Simulation summary

With r2SCAN, we obtain for the In-Ga-Bi compound InGa₃Bi (C2/m) a hyperbolic window width of 0.00 eV and a mean imaginary dielectric constant ε₂ due to interband transitions at wavelengths of 800 to 2500 nm of 105. With r2SCAN, we obtain for the K-Au compound K₂Au₃ (Immm) an electric field gradient Vzz at K of -1.69 ×10²¹ V/m², a (Vxx − Vyy)/Vzz at the K site of 0.42, an absolute value of eQV_zz/h at the potassium nucleus of 2.47 MHz and a highest zero-field quadrupole resonance frequency of the K nuclei of 1.27 MHz. Calculations on Li2Ba2TeO6 (R-3m) with r2SCAN yield a CBM effective mass of 0.52 m0. Calculations on silver iron fluoride (Ag₅Fe₂F₁₂) (C2/m) with r2SCAN+U yield an average atomic basin volume of silver from Bader analysis of 18.4 Å3, an average atomic basin volume of iron from Bader analysis of 7.4 Å3 and an average atomic basin volume of fluorine from Bader analysis of 13.8 Å3.